First-principles data

Crystal; Symmetry; Theory; Λ_50 (r2SCAN+U phonon BTE, 300 K) [nm]; r2SCAN+U BTE 4ph share of heat-carrying phonon scattering at room temperature [%]; Ratio of polycrystalline (50 nm grains) to single-crystal lattice thermal conductivity at room temperature in r2SCAN+U [%]
Cu₅Cr₂O₁₀; P1̄; r2SCAN+U; 29.5; 18.0; 65.5